Relaxed structures from a DFT study of the gas-phase protolysis TaH3Cp2 + HBr → TaH2Cp2Br + H2

They can include metastable forms and fragments. Learned potentials proposed many of the starting structures.

A free molecule (1 Br, 10 C, 12 H and 1 Ta atoms, singlet), relaxed in ωB97X-D3(BJ):
24
pbc="F F F"
Ta 0.273 0.097 0.347
Br 1.877 0.665 2.388
C -1.581 1.186 -0.639
H -1.631 1.347 -1.714
C -2.074 0.047 0.066
H -2.569 -0.817 -0.375
C -1.853 0.258 1.453
H -2.134 -0.411 2.263
C -1.207 1.515 1.6
H -0.851 1.939 2.536
C -1.055 2.099 0.314
H -0.623 3.074 0.105
C 0.637 -0.558 -1.896
H 0.139 -0.048 -2.718
C 0.145 -1.697 -1.189
H -0.796 -2.211 -1.377
C 1.121 -2.075 -0.229
H 1.061 -2.915 0.458
C 2.204 -1.161 -0.332
H 3.084 -1.146 0.306
C 1.918 -0.236 -1.372
H 2.57 0.567 -1.707
H 0.113 -1.049 1.654
H 1.23 1.528 0.056

The reactants' complex (1 Br, 10 C, 14 H and 1 Ta atoms, singlet), relaxed in ωB97X-D3(BJ):
26
pbc="F F F"
Ta 0.286 0.306 -0.207
C -1.424 0.417 1.451
H -1.826 -0.498 1.885
C -0.335 1.162 1.963
H 0.236 0.92 2.857
C -0.111 2.269 1.1
H 0.665 3.024 1.216
C -1.103 2.239 0.076
H -1.229 2.977 -0.713
C -1.904 1.089 0.284
H -2.752 0.783 -0.326
C 0.274 -0.706 -2.379
H 0.213 -0.113 -3.289
C -0.819 -1.23 -1.645
H -1.872 -1.101 -1.89
C -0.299 -1.98 -0.545
H -0.877 -2.515 0.207
C 1.114 -1.925 -0.613
H 1.803 -2.41 0.075
C 1.474 -1.112 -1.723
H 2.487 -0.865 -2.033
H 1.839 1.136 -0.328
H 1.519 -0.124 1
H 0.506 1.472 -1.48
Br 0.929 -2.109 3.054
H 1.205 -1.106 2.002
